DFT results

formula	symmetry	system	theory	remark	result	expt.
Ag2HfWO6	R3	-	r2SCAN	doubtful	harmonic average of the effective mass of holes over crystal directions 2.120 m0	-
C<sub>4</sub>H<sub>11</sub>NO<sub>2</sub>S	No. 31	+1.12% shear strain between [100] and [001]	r²SCAN+D3(BJ)	-	harmonic average of the effective mass of holes over crystal directions 1.479 m0; E<sub>strain</sub> 0.046 meV atom⁻¹; shear stress 0.167 GPa	-
Na<sub>2</sub>SrBe<sub>2</sub>F<sub>8</sub>	No. 166	+3.6% shear strain between [11-20] and [1-100]	HSE06	doubtful	harmonic average of the effective mass of holes over crystal directions 5.032 m0	-
Al2ZrO5	Cmcm	-	LDA	-	harmonic average of the effective mass of holes over crystal directions 1.136 m0	-
Mg<sub>2</sub>Cd<sub>4</sub>Se<sub>5</sub>S	No. 1	on the lattice of Mg2Hg4Se5S	PBEsol	-	harmonic average of the effective mass of holes over crystal directions 0.325 m0	-
hexagonal tungsten trioxide	No. 191	+2% biaxial strain in the (11-20) plane, other dimensions held	r2SCAN	doubtful	harmonic average of the effective mass of holes over crystal directions 1.917 m0	-
C<sub>4</sub>H<sub>9</sub>PO<sub>4</sub>S	No. 7	-	r²SCAN+rVV10	-	harmonic average of the effective mass of holes over crystal directions 1.677 m0	-
36H-silicon carbide	-	+6.75% shear strain between [0001] and [11-20]	HSE06	doubtful: the result may have an error that comes from the set-up or the analysis	harmonic average of the effective mass of holes over crystal directions 0.996 m0	unstrained SiC (alpha, wurtzite, P63mc): hole mass 1 m_e (300 K)
Mg<sub>2</sub>YSbO<sub>6</sub>	No. 146	on the lattice of Mg2YBiO6	HSE06	doubtful	harmonic average of the effective mass of holes over crystal directions 3.323 m0	-
C<sub>8</sub>H<sub>26</sub>Al<sub>2</sub>N<sub>4</sub>	No. 2	at 1.5 GPa	r²SCAN+D3(BJ)	doubtful	harmonic average of the effective mass of holes over crystal directions 2.994 m0	-
Ga<sub>5</sub>AlSb<sub>4</sub>As<sub>2</sub>	No. 8	-	r2SCAN	-	harmonic average of the effective mass of holes over crystal directions 0.079 m0	-
ilmenite-type zinc metastannate	-	-2% uniaxial strain along [0001]	mBJ	doubtful	harmonic average of the effective mass of holes over crystal directions 2.931 m0	-
CaBiPO6	P312	-	LMBJ	doubtful	harmonic average of the effective mass of holes over crystal directions 5.744 m0	-
Ruddlesden-Popper strontium orthotitanate	No. 139	+1% biaxial strain in the (001) plane	PBEsol	-	harmonic average of the effective mass of holes over crystal directions 1.467 m0; E<sub>strain</sub> 2.044 meV atom⁻¹; mean in-plane normal stress in the tension-positive convention 2.595 GPa	-
hafnon (hafnium silicate)	-	+1.5% uniaxial strain along [110]	PBEsol	-	harmonic average of the effective mass of holes over crystal directions 2.237 m0; E<sub>strain</sub> 1.166 meV atom⁻¹; longitudinal stress in uniaxial tension (+) or compression (−) 2.467 GPa	-
Ga<sub>2</sub>Al<sub>2</sub>NP<sub>3</sub>	No. 8	-1% biaxial strain in the (100) plane	TASK	-	harmonic average of the effective mass of holes over crystal directions 0.307 m0	-
Sn<sub>2</sub>S<sub>3</sub>Se	No. 2	-2.4% biaxial strain in the (001) plane	rev-vdW-DF2	doubtful	harmonic average of the effective mass of holes over crystal directions 0.617 m0	-
CdHgS2	Pna21	+0.75% biaxial strain in the (001) plane	PBEsol	doubtful: the gap is so narrow that the bands may be inverted	harmonic average of the effective mass of holes over crystal directions 0.131 m0	-
C<sub>16</sub>H<sub>8</sub>F<sub>6</sub>O<sub>6</sub>S<sub>2</sub>	No. 2	at 1.5 GPa	LDA	doubtful	harmonic average of the effective mass of holes over crystal directions 2.478 m0	-
ScHSSe	No. 36	+2% biaxial strain in the (010) plane	r²SCAN+D3(BJ)	doubtful	harmonic average of the effective mass of holes over crystal directions 0.542 m0	-
Li4CdN2	C2/m	-1.2% biaxial strain in the (0001) plane	r2SCAN	-	harmonic average of the effective mass of holes over crystal directions 1.213 m0; median optical excitation energy 3.922 eV; E<sub>strain</sub> 2.153 meV atom⁻¹; mean in-plane normal stress in the tension-positive convention -1.982 GPa	-
Y<sub>3</sub>NbO<sub>7</sub>	No. 62	-	r2SCAN	-	harmonic average of the effective mass of holes over crystal directions 2.946 m0	-
MgPo	F-43m	-	PBEsol	-	harmonic average of the effective mass of holes over crystal directions 0.219 m0; Hill-averaged shear modulus G<sub>H</sub> 9.51 GPa; Hill-averaged Young's modulus 25.89 GPa; elastic stiffness c11 38.73 GPa; elastic stiffness c12 27.30 GPa	-
MgCd<sub>2</sub>Zn<sub>4</sub>Te<sub>7</sub>	No. 160	+1.5% biaxial strain in the (0001) plane, other dimensions held	PBEsol	-	harmonic average of the effective mass of holes over crystal directions 0.216 m0; E<sub>strain</sub> 3.899 meV atom⁻¹; mean in-plane normal stress in the tension-positive convention 1.448 GPa	-